crystal & case & method & remark & result \\
\hline
Al-terminated θ-CuAl$_2$(110) surface with one N adatom per supercell & cut with its top layer 1.35 Å above the next (Al) layer, termination variant 1, 163 Å² surface cell & DFT (r2SCAN) & - & mean Al–N bond distance across the interface between added atoms and substrate 1.86 Å; mean Cu–N bond distance across the interface between added atoms and substrate 2.21 Å \\
Al-terminated CsCl-type NiAl(100) under a thin melt-quenched TaN layer & layer of 44 atoms per nm², mean of 2 samples, 131 Å² surface cell & DFT (r2SCAN) & a learned potential made the layer & mean Al–N bond distance across the interface between added atoms and substrate 1.94 Å; mean Al–Ta bond distance across the interface between added atoms and substrate 2.97 Å \\
L10 TiAl(111) with one adsorbed N atom per cell & 111 Å² surface cell & DFT (r2SCAN) & - & mean Al–N bond distance across the interface between added atoms and substrate 1.93 Å; mean Ti–N bond distance across the interface between added atoms and substrate 1.85 Å \\
RuAl(110) (CsCl structure type) with a single N atom adsorbed per surface supercell & 101 Å² surface cell & DFT (r2SCAN) & - & mean Al–N bond distance across the interface between added atoms and substrate 2.02 Å; mean Ru–N bond distance across the interface between added atoms and substrate 1.84 Å \\
Al-terminated C2/m CuAl(001) under a thin melt-quenched TiN layer & layer of 44 atoms per nm², mean of 2 samples, cut with its top layer 0.22 Å above the next (Al) layer, termination variant 1, 146 Å² surface cell, cell with β = 125° & DFT (r2SCAN) & a learned potential made the layer; the bare face reconstructs in this cell & mean Al–N bond distance across the interface between added atoms and substrate 1.98 Å; mean Al–Ti bond distance across the interface between added atoms and substrate 2.88 Å; mean Cu–Ti bond distance across the interface between added atoms and substrate 3.28 Å \\